With SevenNet-0 (machine-learned potential), we obtain for trigonal ZnSn<sub>5</sub>O<sub>6</sub> (P-3m1, trigonal) a formation energy of -0.88 eV/atom.
Calculations on rhombohedral BiSbSTe<sub>2</sub> (R3m, rhombohedral) (-1% (0001) biaxial strain) with LDA yield a volume of 28.4 Å³/atom.